Calculated properties

Within r2SCAN, Dy4B6O15 in C2/c is found to have a Pugh's ductility index (B/G) of 1.92, a longitudinal elastic wave velocity (v_l) of 6.61 km/s, a transverse elastic wave velocity v_t of 3.66 km/s, an average sound velocity of 4.08 km/s, a Debye temperature (Θ_D) of 574 K and a κ_ph,min of 1.7 W m⁻¹ K⁻¹.
Within HSE06, Au6SiBi2 in Fm-3m is found to have a calculated bandgap of 0.00 eV.
KLiCdSe2 in P3m1 was studied in r2SCAN+rVV10, where its magnitude of e²qQ/h at the Li site equals 0.147 MHz, its frequency of the uppermost Li NQR line equals 0.074 MHz, its zz component of the Cd electric-field-gradient tensor in its principal axis system equals -4.85 ×10²¹ V/m² and its electric field gradient asymmetry η at the cadmium nucleus equals 0.00.
Within HSE06, KLiB2Br8 in R-3 is found to have a calculated bandgap of 5.95 eV.
Hf5Ga3 in P63/mcm was studied in r2SCAN, where its zz component of the Ga electric-field-gradient tensor in its principal axis system equals 5.67 ×10²¹ V/m², its electric field gradient asymmetry η at the gallium nucleus equals 0.09, its magnitude of e²qQ/h at the Ga site equals 23.4 MHz and its frequency of the uppermost Ga NQR line equals 11.7 MHz.
Na2ZrBr6 in P-31m was studied in r2SCAN+rVV10, where its Bader volume averaged over Na sites equals 9.3 Å3, its Bader volume averaged over Zr sites equals 12.7 Å3 and its Bader volume averaged over Br sites equals 39.7 Å3.
TaCoRuPt in Pmmm was studied in r2SCAN, where its cell volume per atom equals 14.2 Å3/atom.
Rb2PbNpO6 in Fm-3m was studied in r2SCAN, where its formation energy equals -2.16 eV atom⁻¹.
C8H12I2Se in C2/c was studied in r2SCAN+rVV10, where its formation energy equals -0.06 eV atom⁻¹.
Tl2ThSe3 in C2/m was studied in r2SCAN+rVV10, where its electron DOS mass m_de equals 1.3 m_e, its effective density of states for electrons at T = 300 K equals 3.6e+19 per cm³, its energy separation to the next conduction band equals 0.18 eV, its hole effective mass equals 0.65 m_e, its density of states effective mass of holes equals 0.67 m_e and its effective valence band density of states (300 K) equals 1.4e+19 per cm³.
ScPtGe in Pnma was studied in r2SCAN, where its formation energy equals -1.15 eV atom⁻¹.
Zn3Mn2O7 in Cmc21 was studied in r2SCAN+U, where its rigidity modulus equals 93.1 GPa, its elastic modulus equals 243 GPa, its Poisson's ratio σ equals 0.30, its density equals 6.05 g/cc, its B equals 204 GPa and its universal anisotropy equals 0.07.
Within r2SCAN, Mn3Co4Ge in I4/mmm is found to have an optical absorption per unit volume of a small spherical particle in water between 400 and 700 nm of 7.7 μm²/μm³ and an optical absorption per unit volume of a small spherical particle in water between 700 and 1350 nm of 7.6 μm²/μm³.
Within r2SCAN, Sc3Zn3N in Fd-3m is found to have a formation energy of -0.92 eV atom⁻¹.
Within r2SCAN, Y2Ir2Ga in C2/c is found to have an intraband plasma frequency of 2.29 eV, a √⟨v_F²⟩ of 2.46 ×10⁵ m/s, a product of resistivity and mean free path of 27.0 ×10⁻¹⁶ Ω m², a minimum plasma energy ħω_p of 1.56 eV, a max. plasma freq. of 2.88 eV and a resistivity × MFP along the best axis of 18.2 ×10⁻¹⁶ Ω m².
Within r2SCAN+rVV10, Na3GdI6 in C2 is found to have a first-neighbor distance r(Gd–I) of 3.06 Å and a first-neighbor distance r(Na–I) of 3.15 Å.
Within r2SCAN, Pd6Au2Bi in C2/m is found to have a D(E_F) with spin-orbit interaction of 0.50 per eV per atom.
Sc8Ge3Te4S in R-3m was studied in r2SCAN (remark: metallic, and in good metals electrons carry most of the heat), where its Pugh's ductility index (B/G) equals 1.51, its longitudinal elastic wave velocity (v_l) equals 5.26 km/s, its transverse elastic wave velocity v_t equals 3.12 km/s, its average sound velocity equals 3.46 km/s, its Debye temperature (Θ_D) equals 362 K and its κ_ph,min equals 0.79 W m⁻¹ K⁻¹.
EuHg2In in Fm-3m was studied in r2SCAN, where its Bader volume averaged over Eu sites equals 19.8 Å3, its Bader volume averaged over Hg sites equals 28.2 Å3 and its Bader volume averaged over In sites equals 24.9 Å3.
BaWF6 in C2/m was studied in r2SCAN+U, where its Curie-Weiss temperature θ_CW equals 1.1 K.
Within r2SCAN, CaLa2Au3 in P4/mmm is found to have a reflectance (λ = 450 nm) of 37 %, a reflectance (λ = 550 nm) of 65 %, a reflectance (λ = 633 nm) of 63 % and a reflectance (λ = 650 nm) of 62 %.
TiNiZnAl in F-43m was studied in r2SCAN, where its L* value equals 72, its redness (a*) equals 2, its CIELAB yellow-blue coordinate b* equals -4 and its chroma (C*_ab) equals 4.
Cs2MnGeBr6 in Fm-3m was studied in r2SCAN+U+rVV10, where its first-neighbor distance r(Mn–Br) equals 2.67 Å, its first-neighbor distance r(Ge–Br) equals 2.77 Å and its first-neighbor distance r(Cs–Br) equals 3.85 Å.
GeTeSe in P21/m was studied in r2SCAN+rVV10, where its density of states at the Fermi energy equals 0.028 per eV per atom.